{"compound": "amorphous SiO2 with 4.1 OH per nm²", "system": "adsorbed product of the step O-H* + O-SiHCl2* → (O)2SiHCl* + HCl (earlier: SiHCl3 binds at O-H and loses Cl as HCl), coverage 0.69 per nm²", "method": "r2SCAN on r2SCAN+rVV10 geometries", "remark": "one small patch, and a learned potential made the glass; the surface is metastable, as it has a lower form; the product may have lower forms", "adsorption-induced vacuum level shift ΔE_vac (relative to the surface without adsorbate) [eV]": 0.21}